With r2SCAN+rVV10, we obtain for O-deficient orthorhombic Pca2_1 Hf₀.₂₅Zr₀.₇₅O₂ with uncompensated vacancies on 3.12% of the O sites (stress-free, one quasi-random Zr24Hf8O62 cell, uniform polarization reversal with oxygen crossing the cation planes, through Pbcm) (remark: not checked against measurements; a harder search found a lower structure) a ferroelectric switching energy barrier of 120.6 meV per formula unit and a reaction energy of polarization switching, E_final − E_initial, without dopant rearrangement of 3.5 meV per formula unit. With DFT-r2SCAN, we obtain for La-doped polar orthorhombic Hf₀.₂₅Zr₀.₇₅O₂ (Pca2₁) with La on 6.25% of cation sites and charge-compensating vacancies on 1.56% of O sites (stress-free, one quasi-random Zr23Hf7La2O63 cell, uniform polarization reversal with the polar and spacer layers swapping roles) (remark: not checked against measurements) a ferroelectric switching energy barrier of 39.6 meV per formula unit, a reaction energy of polarization switching, E_final − E_initial, without dopant rearrangement of 24.0 meV per formula unit and a P_s along c (ΔP/2) of 43.5 μC/cm². Calculations on HfO₂ (polar orthorhombic, No. 29) doped with Ba and W on 6.25% and 6.25% of the cation sites respectively (stress-free, one quasi-random Hf28Ba2W2O64 cell, uniform polarization reversal with oxygen crossing the cation planes, through Pbcm) with DFT-r2SCAN (remark: not checked against measurements) yield a ferroelectric switching energy barrier of 139.7 meV per formula unit, a reaction energy of polarization switching, E_final − E_initial, without dopant rearrangement of -1.4 meV per formula unit and a P_s along c (ΔP/2) of 78.8 μC/cm². With r2SCAN+rVV10, we obtain for wurtzite AlN with Ca on 8.33% of the cation sites and Zr on 8.33% of the cation sites ((0001) film at -3% biaxial strain, one quasi-random Al40Ca4Zr4N48 cell, uniform polarization reversal through the layered hexagonal structure) (remark: not checked against measurements) a ferroelectric switching energy barrier of 582.2 meV per formula unit, a reaction energy of polarization switching, E_final − E_initial, without dopant rearrangement of 19.0 meV per formula unit and a P_s along c (ΔP/2) of 138.4 μC/cm². With HSE06 on r2SCAN+rVV10 geometries, we obtain for polar orthorhombic (Pca21) HfO2 with uncompensated vacancies on 1.56% of the O sites ((001) film at 0% biaxial strain, Hf32O63 cell, uniform polarization reversal with the polar and spacer layers swapping roles) (remark: not checked against measurements) a ferroelectric switching energy barrier of 80.8 meV per formula unit. Calculations on ZrO₂:N,H in the polar Pca21 orthorhombic phase, 3.12% N and 3.12% H anion-site substitution (stress-free, Zr32O60N2H2 cell, uniform polarization reversal with the polar and spacer layers swapping roles) with DFT-PBEsol (remark: not checked against measurements) yield a ferroelectric switching energy barrier of 51.4 meV per formula unit, a reaction energy of polarization switching, E_final − E_initial, without dopant rearrangement of 37.2 meV per formula unit and a P_s along c (ΔP/2) of 52.2 μC/cm². With r2SCAN+rVV10, we obtain for wurtzite-type AlN with zinc substituted on 16.7% and hafnium on 16.7% of the cation sites ((0001) film at +3% biaxial strain, one quasi-random Al32Zn8Hf8N48 cell, lowest unconstrained path found for polarization reversal in 48 formula units) (remark: not checked against measurements) a ferroelectric switching energy barrier of 58.2 meV per formula unit. With HSE06 on r2SCAN+rVV10 geometries, we obtain for polar orthorhombic (Pca21) Hf₀.₅Zr₀.₅O₂ with Al on 6.25% of the cation sites and Cl on 3.12% of the anion sites (stress-free, one quasi-random Hf15Zr15Al2O62Cl2 cell, lowest unconstrained path found for polarization reversal in 32 formula units) (remark: not checked against measurements) a ferroelectric switching energy barrier of 27.0 meV per formula unit. Calculations on HfO₂ (polar orthorhombic, No. 29) doped with La and Nb on 6.25% and 6.25% of the cation sites respectively ((001) film at 0% biaxial strain, one quasi-random Hf28La2Nb2O64 cell, uniform polarization reversal with oxygen crossing the cation planes, through Pbcm) with DFT-PBEsol (remark: not checked against measurements) yield a ferroelectric switching energy barrier of 152.2 meV per formula unit, a reaction energy of polarization switching, E_final − E_initial, without dopant rearrangement of 1.5 meV per formula unit and a P_s along c (ΔP/2) of 68.6 μC/cm². With HSE06 on r2SCAN+rVV10 geometries, we obtain for Hf₀.₅Zr₀.₅O₂:N,F in the polar Pca21 orthorhombic phase, 1.56% N and 1.56% F anion-site substitution (stress-free, one quasi-random Hf16Zr16O62NF cell, uniform polarization reversal through the tetragonal structure) (remark: not checked against measurements) a ferroelectric switching energy barrier of 62.0 meV per formula unit. Calculations on polar orthorhombic (Pca21) ZrO₂ ((011) film at +2% biaxial strain, uniform polarization reversal through the tetragonal structure) with DFT-PBEsol (remark: not checked against measurements) yield a ferroelectric switching energy barrier of 45.4 meV per formula unit and a P_s along c (ΔP/2) of 48.8 μC/cm². Calculations on ZrO₂ (polar orthorhombic, No. 29) doped with Ge and Ti on 3.12% and 3.12% of the cation sites respectively (stress-free, one quasi-random Zr30GeTiO64 cell, uniform polarization reversal with the polar and spacer layers swapping roles) with DFT-PBEsol (remark: not checked against measurements) yield a ferroelectric switching energy barrier of 26.2 meV per formula unit, a reaction energy of polarization switching, E_final − E_initial, without dopant rearrangement of -0.5 meV per formula unit and a P_s along c (ΔP/2) of 49.1 μC/cm². With DFT (LDA), we obtain for polar orthorhombic (Pca21) HfO2 with Y on 12.5% of the cation sites and compensating vacancies on 3.12% of the O sites ((001) film at 0% biaxial strain, one quasi-random Hf28Y4O62 cell, uniform polarization reversal with oxygen crossing the cation planes, through Pbcm) (remark: not checked against measurements) a ferroelectric switching energy barrier of 179.7 meV per formula unit, a reaction energy of polarization switching, E_final − E_initial, without dopant rearrangement of 20.5 meV per formula unit and a P_s along c (ΔP/2) of 70.7 μC/cm². With HSE06 on r2SCAN+rVV10 geometries, we obtain for ZrO₂ (polar orthorhombic, No. 29) doped with Si and Sn on 3.12% and 3.12% of the cation sites respectively (stress-free, one quasi-random Zr30SiSnO64 cell, lowest unconstrained path found for polarization reversal in 32 formula units) (remark: not checked against measurements; the path passes a structure below both polar states) a ferroelectric switching energy barrier of 1.2 meV per formula unit. Calculations on wurtzite-type AlN with zinc substituted on 12.5% and tungsten on 4.17% of the cation sites (stress-free, one quasi-random Al40Zn6W2N48 cell, lowest unconstrained path found for polarization reversal in 48 formula units) with DFT-PBEsol (remark: not checked against measurements) yield a ferroelectric switching energy barrier of 83.8 meV per formula unit. Calculations on Hf₀.₅Zr₀.₅O₂ (polar orthorhombic, No. 29) doped with Ba and W on 6.25% and 6.25% of the cation sites respectively (stress-free, one quasi-random Hf14Zr14Ba2W2O64 cell, lowest unconstrained path found for polarization reversal in 32 formula units) with r2SCAN+rVV10 (remark: not checked against measurements) yield a ferroelectric switching energy barrier of 3.1 meV per formula unit. Calculations on Hf₀.₅Zr₀.₅O₂ (polar orthorhombic, No. 29) doped with Ge and Ti on 3.12% and 3.12% of the cation sites respectively (stress-free, one quasi-random Hf15Zr15GeTiO64 cell, uniform polarization reversal with oxygen crossing the cation planes, through Pbcm) with HSE06 on r2SCAN+rVV10 geometries (remark: not checked against measurements) yield a ferroelectric switching energy barrier of 180.2 meV per formula unit. Calculations on wurtzite Zn₀.₆₇Mg₀.₃₃O doped with Ce (2.08% of cation sites), charge-compensated by cation vacancies (2.08% of cation sites) (stress-free, one quasi-random Zn30Mg16CeO48 cell, uniform polarization reversal through the layered hexagonal structure) with HSE06 on r2SCAN+rVV10 geometries (remark: not checked against measurements; probably an upper bound) yield a ferroelectric switching energy barrier of 75.8 meV per formula unit. Calculations on wurtzite AlN with Be on 25% of the cation sites and Ti on 25% of the cation sites (stress-free, one quasi-random Al24Be12Ti12N48 cell, uniform polarization reversal through the layered hexagonal structure) with DFT (LDA) (remark: not checked against measurements) yield a ferroelectric switching energy barrier of 69.9 meV per formula unit, a reaction energy of polarization switching, E_final − E_initial, without dopant rearrangement of 8.9 meV per formula unit and a P_s along c (ΔP/2) of 115.5 μC/cm². Calculations on polar orthorhombic (Pca21) ZrO2 with Mg on 3.12% of the cation sites and W on 3.12% of the cation sites (stress-free, one quasi-random Zr30MgWO64 cell, uniform polarization reversal with the polar and spacer layers swapping roles) with HSE06 on r2SCAN+rVV10 geometries (remark: not checked against measurements; the band's highest image may be no saddle; may be too low, as this method's own top may lie elsewhere; another path to the same state is lower) yield a ferroelectric switching energy barrier of 20.6 meV per formula unit. With HSE06 on r2SCAN+rVV10 geometries, we obtain for wurtzite BeO containing 8.33 at.% zinc relative to total cations (stress-free, one quasi-random Be44Zn4O48 cell, lowest unconstrained path found for polarization reversal in 48 formula units) (remark: not checked against measurements) a ferroelectric switching energy barrier of 45.9 meV per formula unit. With DFT (LDA), we obtain for ZrO₂ (polar orthorhombic, No. 29) doped with Ca and Nb on 3.12% and 6.25% of the cation sites respectively (stress-free, one quasi-random Zr29Nb2CaO64 cell, uniform polarization reversal with oxygen crossing the cation planes, through Pbcm) (remark: not checked against measurements) a ferroelectric switching energy barrier of 126.5 meV per formula unit, a reaction energy of polarization switching, E_final − E_initial, without dopant rearrangement of -0.1 meV per formula unit and a P_s along c (ΔP/2) of 65.8 μC/cm². With DFT-PBEsol, we obtain for polar orthorhombic (Pca21) HfO2 with La on 6.25% of the cation sites and compensating vacancies on 1.56% of the O sites, with the dopants filling adjacent cation planes in turn, normal to the polar phase's b axis (stress-free, Hf30La2O63 cell, lowest unconstrained path found for polarization reversal in 32 formula units) (remark: not checked against measurements) a ferroelectric switching energy barrier of 47.2 meV per formula unit. With DFT-r2SCAN, we obtain for polar orthorhombic (Pca21) ZrO2 with Sn on 6.25% of the cation sites ((111) film at -2% biaxial strain, one quasi-random Zr30Sn2O64 cell, uniform polarization reversal with oxygen crossing the cation planes, through Pbcm) (remark: not checked against measurements) a ferroelectric switching energy barrier of 124.8 meV per formula unit, a reaction energy of polarization switching, E_final − E_initial, without dopant rearrangement of -4.7 meV per formula unit and a P_s along c (ΔP/2) of 67.6 μC/cm².